Crystal  Space group  System  Functional  Remark  Net spin moment of the cell [μB]  Largest spin moment on one atom [μB]
ε-CoSi  -  beryllium atom occupying a silicon lattice site, 25% Be  WC  doubtful: the moment doesn't fit the electron count, so bands are partly filled on this k-mesh  1.817  0.492
chalcopyrite CdSiAs2  I-42d  gold atom occupying a cadmium lattice site, 1 in 10  vdW-DF-cx  doubtful  0.283  0.040
AgInTe2  Pna21  lead atom occupying an indium lattice site, 1 in 8  AM05  doubtful  0.454  0.047
Ba2SrCl6  P-62m  S substituting for Cl (12-fold site), 1 in 36  DFT (PBEsol)  -  1  0.708
kesterite Cu2ZnGeS4  I-4  tantalum atom occupying a germanium lattice site, 1 in 4  DFT (PBEsol)  doubtful: the moment doesn't fit the electron count, so bands are partly filled on this k-mesh  0.703  0.390
Ga2Al4AsSb5  C2  neutral antimony vacancy (site 1 of 5), 36-atom cell  DFT (PBEsol)  doubtful: the moment doesn't fit the electron count, so bands are partly filled on this k-mesh  0.822  0.077
Al5NP4  I-4  neutral phosphorus vacancy, 30-atom cell  vdW-DF-cx  -  0.972  0.165
Mn3Ru3ZnP4  P-6m2  boron atom occupying a phosphorus lattice site (9-fold site), 1 in 12  HSE06 hybrid DFT  -  31  3.678